Task: estimate the HSE result for AlAuTi (space group P-62m, hexagonal).
Answer: average DOS within approximately ±0.2 eV of the Fermi level 0.402 states/eV per atom

Task: estimate the r²SCAN+SOC result for ScSi2 (space group Cmcm).
Answer: average DOS within approximately ±0.2 eV of the Fermi level 0.352 states/eV per atom

Q: What does DFT-LDA give for MnTa3 (space group P4/mmm, tetragonal)?
A: The average DOS within approximately ±0.2 eV of the Fermi level is 0.913 states/eV per atom and the avg. Fermi velocity v_F is 4.847 10⁵ m/s.

Task: estimate the r²SCAN-L result for AlCr3 (space group Pm-3n, cubic).
Answer: average DOS within approximately ±0.2 eV of the Fermi level 0.727 states/eV per atom

Task: estimate the DFT-LDA result for SrFe2SiP (space group I4mm).
Answer: average DOS within approximately ±0.2 eV of the Fermi level 0.693 states/eV per atom

Q: What does optB88-vdW give for TaNbW2 (space group Fm-3m)?
A: The average DOS within approximately ±0.2 eV of the Fermi level is 0.700 states/eV per atom, the avg. Fermi velocity v_F is 6.929 10⁵ m/s, the Voigt–Reuss–Hill shear modulus is 80.23 GPa, the Hill Young's modulus E_H is 217.0 GPa, the C11 is 378.7 GPa and the C12 is 177.7 GPa.

Task: estimate the MS2 result for In5Au (space group P4/mmm, tetragonal).
Answer: average DOS within approximately ±0.2 eV of the Fermi level 0.470 states/eV per atom

Task: estimate the SCAN result for Nb2B (space group R3m, rhombohedral).
Answer: average DOS within approximately ±0.2 eV of the Fermi level 0.708 states/eV per atom

Task: estimate the vdW-DF-cx result for Au4Al3 (space group I4/mmm) (+3.6% shear strain between [110] and [001]).
Answer: average DOS within approximately ±0.2 eV of the Fermi level 0.167 states/eV per atom

Task: estimate the LDA (VWN) result for Ru2Al3 (space group I4/mmm) (+3.38% shear strain between [100] and [001]).
Answer: average DOS within approximately ±0.2 eV of the Fermi level 0.284 states/eV per atom

Q: What does PBEsol+U give for Ni2Gd2GeSi (space group P-6m2, hexagonal)?
A: The average DOS within approximately ±0.2 eV of the Fermi level is 0.973 states/eV per atom, the spin polarisation in the vicinity of the Fermi level is -14.66 % and the largest local magnetic moment (spin contribution) is 7.088 μ_B.

Q: What does r²SCAN give for Ni2Ta (space group P6/mmm, hexagonal) (same cell size and shape as MoNi2)?
A: The average DOS within approximately ±0.2 eV of the Fermi level is 1.072 states/eV per atom, the avg. Fermi velocity v_F is 3.941 10⁵ m/s and the largest local magnetic moment (spin contribution) is 0.000 μ_B.